Calculated properties

PBEsol predicts that LiAsP3O10H (C2) has a density of 2.108 g cm⁻³, a mean NN distance of 1.523 Å, a cell parameter a of 10.46 Å, a length of lattice vector b of 8.785 Å, a unit cell dimension c of 6.333 Å and a β angle of the conventional unit cell of 114.6 deg. SevenNet-l3i5 (machine-learned potential) predicts that Sr<sub>3</sub>FeWO<sub>7</sub> (I4mm) (sheared by +3.6% between the [001] and [110] axes) has a total energy per atom referenced to zero strain of 2.872 meV per atom and a shear stress of 1.795 GPa. PBEsol gives Ni<sub>4</sub>AuCuSn<sub>2</sub> (Amm2) a cell parameter a of 4.305 Å, a length of lattice vector b of 5.627 Å, a unit cell dimension c of 8.987 Å, a density of 11.18 g cm⁻³, a mean NN distance of 2.565 Å and a smallest first-neighbour distance of copper of 2.549 Å. r2SCAN+D3(BJ)-ATM predicts that CuAsCl<sub>4</sub> (C2/m) has a formation energy from the elements of -0.64 eV/atom. MACE-MPA-0 (machine-learned potential) gives WMoO<sub>6</sub> (P2<sub>1</sub>/m) a lowest optical phonon frequency at Γ (imaginary shown as negative) of -127.3 cm-1. mBJ gives Sr2PbTi3O9 (P4/mmm) (+1% biaxial strain in the (001) plane, other dimensions held) a calculated min. direct gap of 2.894 eV. HSE06 predicts that a sheet of CrFeBr6 (+1.6% biaxial strain in its plane) (remark: not the ground state) has a largest single-site spin moment (m<sub>max</sub>) of 4.032 μB. Experimentally, unstrained CrTe (NiAs type, P63/mmc) has an ordered moment of 2.45 μB (for Cr). r2SCAN predicts that NiAs-type CrTe (P6<sub>3</sub>/mmc) ((0001) in-plane biaxial strain of -1%) (remark: not the ground state) has a D(E) averaged from about 0.2 eV below to about 0.2 eV above E<sub>F</sub> of 1.119 states/eV per atom, a Fermi velocity averaged over the Fermi surface of 3.061 10⁵ m/s and a largest single-site spin moment (m<sub>max</sub>) of 3.705 μB.